compound & space group & case & theory & remark & defect formation enthalpy ΔH$_{f}$ [eV] \\
\hline
MgCd$_{3}$S$_{3}$Se & P3m1 & neutral vacancy on the cadmium sublattice (VCd) (site 3 of 3), 32 atoms per supercell, pure elements as reference & DFT (r2SCAN) & - & 3.96 \\
Ni$_{6}$In$_{2}$C & P4/mmm & neutral vacancy on the nickel sublattice (VNi) (13-fold site), 36 atoms per supercell, pure elements as reference & DFT (r2SCAN) & - & 1.02 \\
MgPb$_{3}$Sn$_{2}$Te$_{6}$ & P$\bar{1}$ & neutral vacancy on the tellurium sublattice (VTe) (next to 2 Mg, 3 Pb and 1 Sn), 36 atoms per supercell, pure elements as reference & PET-OMat-S (machine-learned potential) & - & 2.00 \\
La$_{3}$Pt$_{2}$ & R$\bar{3}$ & neutral platinum on the lanthanum site (PtLa) (14-fold site), La-rich environment, 30 atoms per supercell & DFT (r2SCAN) & - & 1.47 \\
Hf2SnSe6 & - & neutral Hf-on-Sn antisite in a sheet, 36-atom cell, from the pure elements & r²SCAN+D3(BJ)-ATM & doubtful: it includes the strain energy of another functional's geometry & -3.77 \\
Y$_{2}$AuCu$_{4}$Ga$_{3}$ & P$\bar{4}$m2 & neutral vacancy on the gallium sublattice (VGa) (5-fold site), 30 atoms per supercell, pure elements as reference & DFT (PBEsol) & - & 1.35 \\
Mg2Rh3In & Cmmm & neutral In vacancy, 54-atom cell, from the pure elements & DFT-LDA & doubtful: it includes the strain energy of another functional's geometry & 4.44 \\
Y$_{2}$ScAu$_{2}$ & P4/mbm & neutral vacancy on the scandium sublattice (VSc), 30 atoms per supercell, pure elements as reference & DFT (r2SCAN) & - & 1.21 \\
Sc$_{4}$BiSe$_{2}$ & P2$_{1}$/m & neutral vacancy on the bismuth sublattice (VBi), 28 atoms per supercell, pure elements as reference & r²SCAN+SOC & doubtful: it includes the strain energy of another functional's geometry & 3.05 \\
WSn3S5Se3 & Cm & neutral W-on-Se antisite (site 2 of 3), 24-atom cell, from the pure elements & SCAN+rVV10 & doubtful: it includes the strain energy of another functional's geometry & 3.95 \\
BaInO$_{3}$ & Pm$\bar{3}$m & neutral vacancy on the barium sublattice (VBa), 35 atoms per supercell, pure elements as reference & DFT (PBEsol) & - & 9.32 \\
Ga$_{3}$AlP$_{2}$Sb$_{2}$ & P3m1 & neutral vacancy on the antimony sublattice (VSb) (next to 3 Al and 1 Ga), 32 atoms per supercell, pure elements as reference & mBEEF & doubtful: it includes the strain energy of another functional's geometry & 3.07 \\
In$_{5}$Ga$_{3}$Te$_{3}$Se$_{5}$ & P1 & neutral vacancy on the selenium sublattice (VSe) (site 1 of 5), 32 atoms per supercell, pure elements as reference & r²SCAN+D3(BJ) & - & 2.65 \\
ordered In$_{0.375}$Al$_{0.625}$N & Cm & neutral vacancy on the indium sublattice (VIn) (site 3 of 3), 48 atoms per supercell, pure elements as reference & r²SCAN+D3(BJ) & - & 6.20 \\
elemental ruthenium & R$\bar{3}$m & neutral hydrogen interstitial ($\mathrm{H_{i}}$), 36 atoms per supercell, pure elements as reference & hybrid DFT (HSE06) & doubtful: it includes the strain energy of another functional's geometry & 0.13 \\
Ti$_{3}$WAl$_{2}$C$_{2}$ & P3m1 & neutral tungsten on the aluminum site (WAl) (next to 6 Al and 6 Ti), 32 atoms per supercell, pure elements as reference & DFT-LDA & doubtful: it includes the strain energy of another functional's geometry & 2.36 \\
Zr$_{10}$Ga$_{3}$Sb$_{3}$ & P$\bar{6}$2m & neutral vacancy on the gallium sublattice (VGa), 32 atoms per supercell, pure elements as reference & MACE-MPA-0 (machine-learned potential) & - & 3.01 \\
LaZr$_{8}$ & I4/mmm & neutral vacancy on the zirconium sublattice (VZr) (next to 1 La and 11 Zr), Zr-rich environment, 27 atoms per supercell & DFT (r2SCAN) & - & 1.39 \\
ordered Sn$_{0.4}$Ge$_{0.6}$ & Cm & neutral germanium on the tin site (GeSn) (site 1 of 4), Sn-rich environment, 30 atoms per supercell & hybrid DFT (HSE06) & doubtful: it includes the strain energy of another functional's geometry & -0.02 \\
Sc$_{6}$BiO$_{12}$ & R$\bar{3}$ & neutral vacancy on the oxygen sublattice (VO) (3-fold site), 38 atoms per supercell, pure elements as reference & hybrid DFT (HSE06) & doubtful: it includes the strain energy of another functional's geometry & -2.49 \\
Al$_{2}$BiSbO$_{8}$ & Cmmm & neutral vacancy on the aluminum sublattice (VAl), 24 atoms per supercell, pure elements as reference & r²SCAN+rVV10 & doubtful: it includes the strain energy of another functional's geometry & 14.17 \\
RbCdInCl$_{6}$ & P312 & neutral native chlorine interstitial ($\mathrm{Cl_{i}}$), 27 atoms per supercell, pure elements as reference & AM05 & doubtful: it includes the strain energy of another functional's geometry & 0.84 \\
Y$_{6}$CuBi$_{2}$ & P31m & neutral copper on the yttrium site (CuY) (14-fold site), 27 atoms per supercell, pure elements as reference & DFT (r2SCAN) & - & 1.08 \\
CaPdIn & P31m & neutral nitrogen interstitial ($\mathrm{N_{i}}$), 27 atoms per supercell, pure elements as reference & DFT (r2SCAN) & - & 0.38 \\
La5Ru3Al2 & I213 & neutral La vacancy (16-fold site), 40-atom cell, from the pure elements & PET-OMAD-S (machine-learned potential) & - & 2.87 \\
Mg$_{2}$IrInO$_{6}$ & R3 & neutral indium on the iridium site (InIr), 40 atoms per supercell, pure elements as reference & DFT (r2SCAN) & not the ground state & -1.95 \\
AgSAsO & P21 & neutral As-on-S antisite (site 1 of 2), 32-atom cell, from the pure elements & r²SCAN-L & doubtful: it includes the strain energy of another functional's geometry & 1.44 \\
Zr2AuZn & P4/mmm & neutral Zn-on-Au antisite, 32-atom cell, from the pure elements & hybrid DFT (HSE06) & doubtful: it includes the strain energy of another functional's geometry & 0.37 \\
NbTi2C3 & P-3m1 & neutral C vacancy (next to 3 Nb and 3 Ti), 24-atom cell, from the pure elements & OFR2 & doubtful: it includes the strain energy of another functional's geometry & 1.09 \\
Ca$_{2}$AgIn$_{8}$ & P4/mmm & neutral native indium interstitial ($\mathrm{In_{i}}$), 44 atoms per supercell, pure elements as reference & rev-vdW-DF2 & doubtful: it includes the strain energy of another functional's geometry & 0.77 \\
Sc$_{4}$CSe$_{3}$ & Cmmm & neutral vacancy on the carbon sublattice (VC), 32 atoms per supercell, pure elements as reference & r²SCAN+D3(BJ)-ATM & - & 2.37 \\
Sc$_{2}$Rh$_{6}$B & Fm$\bar{3}$m & neutral vacancy on the scandium sublattice (VSc), 36 atoms per supercell, pure elements as reference & hybrid DFT (HSE06) & doubtful: it includes the strain energy of another functional's geometry & 6.45 \\